Simulation summary

ordered Mg₀.₅Zn₁.₅CuO₃ (P31m) by DFT (r2SCAN) -> DOS within ~0.4 eV of EF 0.329 states/eV per atom, DOS spin polarization near EF -81.20 %, maximum local spin moment 0.649 Bohr magnetons
Cu₂Ti₃CrS₈ (R-3m), N substitutional on S (next to 1 Cu and 3 Ti), substitution level 1/16 by DFT-LDA (remark: not the ground state) -> DOS within ~0.4 eV of EF 0.350 states/eV per atom, maximum local spin moment 2.774 Bohr magnetons
PtTe (R-3m), W substitutional on Pt, substitution level 1/14 by optB88-vdW -> DOS within ~0.4 eV of EF 0.467 states/eV per atom
NbSe2 (P63/mmc), Sb substituting for Nb (site 1 of 2), 1 in 12 by rVV10 -> DOS within ~0.4 eV of EF 0.640 states/eV per atom
Pd₅CdP (P4/mmm) by TM -> DOS within ~0.4 eV of EF 0.430 states/eV per atom
LaYCu₂ (Fm-3m) by hybrid DFT (HSE06) -> DOS within ~0.4 eV of EF 0.653 states/eV per atom
Nb₆FeRh (Pm-3), neutral Fe-site vacancy, supercell of 32 atoms by hybrid DFT (HSE06) -> DOS within ~0.4 eV of EF 0.581 states/eV per atom
ordered V₂Se₀.₂₅S₀.₇₅ (I4mm) by MS-PBEl -> DOS within ~0.4 eV of EF 0.707 states/eV per atom
CsCl-type CoSi, Al substitutional on Co, substitution level 1/16 by DFT (r2SCAN) -> DOS within ~0.4 eV of EF 0.530 states/eV per atom, DOS spin polarization near EF -54.69 %, total magnetic moment per cell 10.98 Bohr magnetons, maximum local spin moment 0.975 Bohr magnetons
Zr₂V₃Al (R-3m), neutral vanadium on the Al site, supercell of 24 atoms by HSEsol -> DOS within ~0.4 eV of EF 1.016 states/eV per atom
TiAu2Zn2 (Cmcm), neutral Ti-on-Au antisite (next to 2 Au, 2 Ti and 8 Zn), 30-atom cell by MS0 -> DOS within ~0.4 eV of EF 0.530 states/eV per atom
PdCuSn (P4/nmm) by LAK (remark: doubtful) -> DOS within ~0.4 eV of EF 0.442 states/eV per atom
TiPt₂Ga (Pmmn), Al substitutional on Ga, substitution level 1/8 by r2SCAN+D3(BJ)+SOC -> DOS within ~0.4 eV of EF 0.528 states/eV per atom
TiMoCu (P4/nmm), neutral Cu-on-Ti antisite, 24-atom cell by DFT (r2SCAN) -> DOS within ~0.4 eV of EF 0.595 states/eV per atom
ordered Ta₀.₅Nb₀.₅NiSi (Pmn2₁) by TM -> DOS within ~0.4 eV of EF 0.589 states/eV per atom
HfPdGe (P6₃mc) by DFT (r2SCAN) -> DOS within ~0.4 eV of EF 0.238 states/eV per atom
LaMn3Ge2 (P63/mmc) by DFT (r2SCAN) -> DOS within ~0.4 eV of EF 0.833 states/eV per atom, DOS spin polarization near EF -46.17 %, maximum local spin moment 3.837 Bohr magnetons
Y₃GeTe₂ (C2/m) by hybrid DFT (HSE06) -> DOS within ~0.4 eV of EF 0.281 states/eV per atom
GdOs₂Si₂ (I4/mmm), Au substitutional on Os, substitution level 1/10 by LDA+U -> DOS within ~0.4 eV of EF 0.475 states/eV per atom, DOS spin polarization near EF -3.43 %, total magnetic moment per cell 35.55 Bohr magnetons, maximum local spin moment 6.913 Bohr magnetons
PdNiCuIn₂ (P3m1), Ag substitutional on Pd (next to 4 Cu, 4 In and 3 Ni), doped with 25% silver by DFT (PBEsol) -> DOS within ~0.4 eV of EF 0.472 states/eV per atom
Ti3TaRu3Co (P4mm), neutral Ru-on-Co antisite, 32-atom cell by DFT (r2SCAN) -> DOS within ~0.4 eV of EF 0.377 states/eV per atom, DOS spin polarization near EF 22.66 %, total magnetic moment per cell 5.595 Bohr magnetons, maximum local spin moment 1.684 Bohr magnetons
Y₄PtGa₁₂ (Im-3m) by hybrid DFT (HSE06) -> DOS within ~0.4 eV of EF 0.195 states/eV per atom
EuZn (P4/mmm) by DFT (PBEsol) -> DOS within ~0.4 eV of EF 2.667 states/eV per atom, maximum local spin moment 6.797 Bohr magnetons
LaPd4ZnAl2 (R-3m) by hybrid DFT (HSE06) -> DOS within ~0.4 eV of EF 0.367 states/eV per atom